Computed values

crystal & system & method & average volume per cation [Å^3] \\
\hline
antipolar o-HfO$_{2}$ (Pbca) with 12.5% Eu cation substitution compensated by 3.12% vacancies on the O sublattice & no applied stress, one SQS realization with cell contents Hf$_{28}$Eu$_{4}$O$_{62}$ & r²SCAN+rVV10 & 34.02 \\